hexagonal gallium nitride, O_i center, charge -2, C3v symmetry, local vibrational mode: the 2nd highest of 3 found about its light atoms, in a phonon gap / r²SCAN / modal KE fraction (nearby N, 3rd highest value of 3) 0.02 / tilt of the defect O atom's oscillation direction away from the c-axis 8 °